Calculated properties

Compound; Symmetry; System; Method; Result
BeHg2Zn; P21, No. 4; -0.5% uniaxial deformation along [001]; DFT (PBEsol); "DOS near EF (about ±0.2 eV) 0.279 states/eV per atom; strain energy 0.074 meV/atom; axial stress under uniaxial loading (tensile positive) -0.127 GPa"
Cr3GaB4; Pmmm, No. 47; (001) biaxial strain, ε = +3.6%; PBE+rVV10L; "DOS near EF (about ±0.2 eV) 0.615 states/eV per atom; strain energy 33.26 meV/atom; average in-plane normal stress (+ tensile, − compressive) 16.10 GPa"
Nb2VCN2; I4mm, No. 107; -; DFT (r2SCAN); "DOS near EF (about ±0.2 eV) 0.449 states/eV per atom; DOS spin polarization near EF 35.80 %; largest atomic spin magnetic moment 1.873 μB"
MgIn; P4/mmm; -2% biaxial strain in the (110) plane; revTPSS; "DOS near EF (about ±0.2 eV) 0.384 states/eV per atom; mean Fermi velocity ⟨vF⟩ 12.93 10⁵ m/s; average in-plane normal stress (+ tensile, − compressive) -1.952 GPa"